First-principles data

LDA run on CaBi (space group P63/mmc) finished: calculated bandgap energy = 0.0 eV
r²SCAN run on TiCu3 (space group P63/mmc), (0001) surface, 8.3 Å film finished: calculated bandgap energy = 0.0 eV
HSE06 run on InAl3P3Sb (space group Cm) finished: calculated bandgap energy = 1.0 eV
r²SCAN run on monoclinic Ni7Al3 intermetallic (space group C2/m), (010) face, d_slab = 5.4 Å finished: calculated bandgap energy = 0.0 eV
HSE06+D3(BJ) run on monoclinic PdGeSe4 (space group P2/m), free-standing 2D crystal, thickness 1 layer finished: calculated bandgap energy = 1.0 eV
M05 run on trigonal GaGeO3 (space group P-31m) finished: calculated bandgap energy = 4.7 eV
r²SCAN run on tetragonal Fe2Co2Pd intermetallic (space group I4/mmm), (101) face, d_slab = 10.9 Å finished: calculated bandgap energy = 0.0 eV
B3PW91 run on monoclinic MgCd3S2Te2 (space group Cm) finished: calculated bandgap energy = 2.0 eV
HISS run on tetragonal TiNbGe (titanium niobium germanide) (space group P4/nmm), (100) face, d_slab = 10.8 Å finished: calculated bandgap energy = 0.0 eV
r²SCAN run on Sr5CaZn4 (space group P4/mmm), (101) surface, 11.3 Å film finished: calculated bandgap energy = 0.0 eV
HISS run on trigonal Pb2CdSeTe2 (space group P3m1), (11-20) face, d_slab = 4.4 Å finished: calculated bandgap energy = 2.0 eV
r²SCAN run on tetragonal CsAuO (cesium gold oxide) (space group I4/mmm) finished: calculated bandgap energy = 1.6 eV
HISS+SOC run on tetragonal ScTe4 (scandium telluride) (space group P4/mcc), (100) face, d_slab = 12.6 Å finished: calculated bandgap energy = 1.0 eV
HSE06 run on trigonal Co4PdNi intermetallic (space group P3m1), (11-20) face, d_slab = 6.3 Å finished: calculated bandgap energy = 0.0 eV
HSE06+D3(BJ) run on monoclinic Sn4GeSSe9 (space group Cm), free-standing 2D crystal, thickness 1 layer finished: calculated bandgap energy = 1.2 eV
r²SCAN run on orthorhombic Ag6Au2Al intermetallic (space group Immm) finished: calculated bandgap energy = 0.0 eV
HSE06 run on cubic Mg2GeSe4 (space group Fd-3m) finished: calculated bandgap energy = 0.2 eV [measured: Mg2GeSe4 (orthorhombic, Pnma): band gap = 2.02 eV (single crystal)]
HSE06 run on monoclinic In6P5As (space group C2), (100) face, d_slab = 18.8 Å finished: calculated bandgap energy = 1.5 eV
HSE06 run on NbNi2 intermetallic, thin (001)-oriented layer, approximately 11 Å thick, indexed in the ordered unit cell, with V on the outermost Nb sites finished: calculated bandgap energy = 0.0 eV
HSE06 run on tetragonal Hf2NiSi2 (hafnium nickel silicide) (space group P4/mbm) finished: calculated bandgap energy = 0.0 eV
HSE06 run on CsK2Au2 (space group Cmc21), (100) surface, 10.3 Å film finished: calculated bandgap energy = 0.0 eV
BLYP run on orthorhombic Mg3Pt4Cd intermetallic (space group Fmmm) finished: calculated bandgap energy = 0.0 eV
HSE06 run on orthorhombic AgCo2NiF8 (silver cobalt nickel fluoride) (space group Cmmm) (remark: not the ground state) finished: calculated bandgap energy = 0.0 eV
HSE06 run on tetragonal CdSn4Te5 (cadmium tin telluride) (space group I4/m), (100) face, d_slab = 14.8 Å (remark: doubtful) finished: calculated bandgap energy = 0.2 eV
r2SCAN50 run on Rb2ZrCl6 (space group I4/m) finished: calculated bandgap energy = 8.0 eV
HISS run on ZnBi2F8 (space group C2/m), (010) surface, 3.7 Å film finished: calculated bandgap energy = 6.1 eV
r²SCAN run on orthorhombic TiTaCr intermetallic (space group Imma) finished: calculated bandgap energy = 0.0 eV
HSE06 run on tetragonal SrNbIr intermetallic (space group P4/nmm), (100) face, d_slab = 9.1 Å finished: calculated bandgap energy = 0.0 eV
HSE06 run on tetragonal YRu2GeSi (space group I4mm), (100) face, d_slab = 8.3 Å finished: calculated bandgap energy = 0.0 eV
LDA run on monoclinic Cs2AgCoI2Cl4 (space group C2/m) finished: calculated bandgap energy = 0.6 eV
SOGGA run on BaCaIrGa (space group R3m), (11-20) surface, 8.6 Å film finished: calculated bandgap energy = 0.0 eV
r2SCAN+rVV10 run on orthorhombic SnSi4C3Ge2 (space group Imm2) finished: calculated bandgap energy = 0.0 eV